DFT results

ωB97M-V//ωB97X-D3(BJ) gives the gas-phase dissociation SiFCl2Br → SiFCl2 + Br (remark: not checked against measurements) a bond dissociation energy at 0 K of 4.03 eV. ωB97M-V//ωB97X-D3(BJ) predicts that the gas-phase dissociation GaHMe → GaH + CH3 (remark: not checked against measurements) has a bond dissociation energy at 0 K of 1.43 eV. r²SCAN-D4//ωB97X-D3(BJ) gives the gas-phase dissociation Mo(CO)2(CNMe) → Mo(CO)(CNMe) + CO (CNMe: methyl isocyanide) (remark: not checked against measurements; a ground state's spin is unsure) a bond dissociation energy at 0 K of 2.73 eV. B2GP-PLYP-D3(BJ)//ωB97X-D3(BJ) predicts that the gas-phase dissociation AlCl2(NMe2) → AlCl2 + NMe2 (remark: not checked against measurements) has a bond dissociation energy at 0 K of 4.01 eV. B2GP-PLYP-D3(BJ)//ωB97X-D3(BJ) gives the reaction PO2Br(g) → PO2(g) + Br(g) (remark: not checked against measurements) a bond dissociation energy at 0 K of 2.75 eV. r²SCAN-D4//ωB97X-D3(BJ) predicts that the gas-phase dissociation Ru(OMe)3 → Ru(OMe)2 + OCH3 (remark: not checked against measurements) has a bond dissociation energy at 0 K of 2.89 eV. r²SCAN-D4//ωB97X-D3(BJ) gives the gas-phase dissociation AlCl2(AsH3) → AlCl(AsH3) + Cl (remark: not checked against measurements) a bond dissociation energy at 0 K of 3.68 eV. r²SCAN-D4//ωB97X-D3(BJ) gives the removal of NCO from gaseous As(NCO)3 to leave As(NCO)2 (remark: not checked against measurements) a bond dissociation energy at 0 K of 3.15 eV. B2GP-PLYP-D3(BJ)//ωB97X-D3(BJ) gives the gas-phase dissociation SiH3(OPh) → SiH2(OPh) + H (remark: not checked against measurements) a bond dissociation energy at 0 K of 3.85 eV. ωB97M-V//ωB97X-D3(BJ) gives the gas-phase dissociation SnMe2Br → SnMe2 + Br (remark: not checked against measurements) a bond dissociation energy at 0 K of 2.39 eV. CCSD(T)//ωB97X-D3(BJ) predicts that the gas-phase dissociation RuI2(CO) → RuI(CO) + I (remark: not checked against measurements; a ground state's spin is unsure) has a bond dissociation energy at 0 K of 2.38 eV. ωB97M-V//ωB97X-D3(BJ) gives the reaction BH2F(g) → BHF(g) + H(g) (remark: not checked against measurements) a bond dissociation energy at 0 K of 4.49 eV. ωB97M-V//ωB97X-D3(BJ) gives the gas-phase dissociation Ta(SiCl3)Cl4 → Ta(SiCl3)Cl3 + Cl (remark: not checked against measurements) a bond dissociation energy at 0 K of 3.69 eV. ωB97M-V//ωB97X-D3(BJ) gives the gas-phase dissociation InH2(NHtBu) → InH(NHtBu) + H (remark: not checked against measurements) a bond dissociation energy at 0 K of 3.09 eV. B2GP-PLYP-D3(BJ)//ωB97X-D3(BJ) predicts that the gas-phase dissociation InMe3 → InMe2 + CH3 (remark: not checked against measurements) has a bond dissociation energy at 0 K of 2.63 eV. ωB97M-V//ωB97X-D3(BJ) predicts that the reaction CoCl2(PH3)(g) → CoCl(PH3)(g) + Cl(g) (remark: not checked against measurements) has a bond dissociation energy at 0 K of 3.43 eV. PBE0-D3(BJ)//ωB97X-D3(BJ) predicts that the gas-phase dissociation Ta(O)Me3 → TaMe3 + O (remark: not checked against measurements; a ground state's spin is unsure) has a bond dissociation energy at 0 K of 8.52 eV. PBE0-D3(BJ)//ωB97X-D3(BJ) predicts that the gas-phase dissociation Hf(CF3)(OMe)3 → Hf(CF3)(OMe)2 + OCH3 (remark: not checked against measurements) has a bond dissociation energy at 0 K of 5.24 eV. ωB97M-V//ωB97X-D3(BJ) gives the reaction SbF2Cl(g) → SbF2(g) + Cl(g) (remark: not checked against measurements) a bond dissociation energy at 0 K of 3.60 eV. CCSD(T)//ωB97X-D3(BJ) predicts that the reaction C2F5I(g) → C2F5(g) + I(g) (parent molecule: pentafluoroiodoethane) (remark: not checked against measurements) has a bond dissociation energy at 0 K of 2.21 eV. r²SCAN-D4//ωB97X-D3(BJ) predicts that the gas-phase dissociation WOF2 → WOF + F (remark: not checked against measurements) has a bond dissociation energy at 0 K of 6.11 eV. CCSD(T)//ωB97X-D3(BJ) gives the gas-phase dissociation GeH2(iPr) → GeH(iPr) + H (remark: not checked against measurements) a bond dissociation energy at 0 K of 2.41 eV. CCSD(T)//ωB97X-D3(BJ) gives the gas-phase dissociation HfCp → Hf + Cp (remark: not checked against measurements; spin-contaminated; an atom's spin-orbit lowering may be too small) a bond dissociation energy at 0 K of 4.37 eV. B2GP-PLYP-D3(BJ)//ωB97X-D3(BJ) predicts that the reaction SiH2(SH)(g) → SiH(SH)(g) + H(g) (remark: not checked against measurements) has a bond dissociation energy at 0 K of 2.27 eV. B2GP-PLYP-D3(BJ)//ωB97X-D3(BJ) predicts that the gas-phase dissociation Ti(NMe2)(OH)2 → Ti(NMe2)(OH) + OH (remark: not checked against measurements) has a bond dissociation energy at 0 K of 5.31 eV. CCSD(T)//ωB97X-D3(BJ) gives the gas-phase dissociation AlCl3(NHMe2) → AlCl3 + HNMe2 (remark: not checked against measurements) a bond dissociation energy at 0 K of 1.89 eV. B2GP-PLYP-D3(BJ)//ωB97X-D3(BJ) predicts that the removal of PH3 from gaseous ScCl3(PH3) to leave ScCl3 (remark: not checked against measurements) has a bond dissociation energy at 0 K of 1.03 eV. PBE0-D3(BJ)//ωB97X-D3(BJ) predicts that the gas-phase dissociation SiHMe(OEt) → SiMe(OEt) + H (remark: not checked against measurements) has a bond dissociation energy at 0 K of 2.34 eV. r²SCAN-D4//ωB97X-D3(BJ) gives the reaction ZrH2Cl2(g) → ZrH2Cl(g) + Cl(g) (remark: not checked against measurements; a structure keeps a stray imaginary mode) a bond dissociation energy at 0 K of 5.25 eV. B2GP-PLYP-D3(BJ)//ωB97X-D3(BJ) predicts that the reaction NbOCl3(g) → NbCl3(g) + O(g) (remark: not checked against measurements) has a bond dissociation energy at 0 K of 7.76 eV. PBE0-D3(BJ)//ωB97X-D3(BJ) predicts that the gas-phase bond fission Mn2(CO)10 → 2 Mn(CO)5 (remark: not checked against measurements) has a bond dissociation energy at 0 K of 1.62 eV. PBE0-D3(BJ)//ωB97X-D3(BJ) predicts that the reaction MoO2(g) → MoO(g) + O(g) (remark: not checked against measurements) has a bond dissociation energy at 0 K of 6.16 eV.